First-principles data

r2SCAN run on BaRhPd2Ga4 (space group R-3m) finished: modulus of rigidity = 35.4 GPa, Young's modulus E = 92.9 GPa, negative ratio of transverse to axial strain = 0.31, crystallographic density D_x = 7.86 g/cm3, inverse volume compressibility = 80.3 GPa, A_U = 2.0
r2SCAN run on L12 TiPt3 finished: modulus of rigidity = 119 GPa, Young's modulus E = 308 GPa, negative ratio of transverse to axial strain = 0.30, crystallographic density D_x = 17.4 g/cm3, inverse volume compressibility = 259 GPa, A_U = 0.37
r2SCAN run on As1 Ca1 Ir2 Si1 (space group P4/nmm) finished: modulus of rigidity = 48.8 GPa, Young's modulus E = 133 GPa, negative ratio of transverse to axial strain = 0.36, crystallographic density D_x = 10.1 g/cm3, inverse volume compressibility = 159 GPa, A_U = 0.47
r2SCAN run on Ba1 P8 (space group P-1) finished: modulus of rigidity = 28.5 GPa, Young's modulus E = 69.6 GPa, negative ratio of transverse to axial strain = 0.22, crystallographic density D_x = 3.15 g/cm3, inverse volume compressibility = 40.4 GPa, A_U = 0.65